Calculated properties

crystal & space group & system & functional & remark & result \\
\hline
O$_{4}$ScTa & C2/c, No. 15 & Zr-for-Sc substitution ($\mathrm{Zr_{Sc}}$), 1 out of 4 & PBE & - & energy of substitution 1.42 eV \\
Bi2Te3 & R-3m & sheet, 1 layer & PBE+D3(BJ) & - & cleavage energy 0.47 J/m2 \\
TlIn & R-3m & Zn substituting for Tl, 1 in 16 & PBE & doubtful & density of states N(E) averaged over approximately E$_{F}$ ± 0.4 eV 0.672 states/eV per atom \\
Mg$_{2}$S$_{3}$Se$_{3}$SnZn$_{3}$ & P31m, No. 157 & Sb-for-Se substitution ($\mathrm{Sb_{Se}}$), 1 out of 9 & PET-OMat-S (machine-learned potential) & - & energy of substitution 2.01 eV \\
(110) FHfN surface & F$\bar{4}$3m, No. 216 & 12.7 Å thick layer & AM05 & - & calculated E$_{g}$ (direct) 3.525 eV \\
(001) θ-Al$_{2}$O$_{3}$ surface & - & 11.0 Å thick layer & PBE & - & average nearest-neighbor distance ⟨d$_{NN}$⟩ 1.785 Å; vertical distance between the film's topmost and bottommost nuclei 9.985 Å; min. internuclear distance 1.725 Å \\
Sn3Se2Te & P-3m1 & (11-20) surface, 8.7 Å film & r2SCAN & - & ionization potential 4.69 eV \\
GeSi$_{11}$ & Cm, No. 8 & neutral vacant Si site ($\mathrm{Va_{Si}}$) (site 9 of 11), 36-site supercell & HSE03 & - & maximum atom-resolved spin moment 0.199 μ_B \\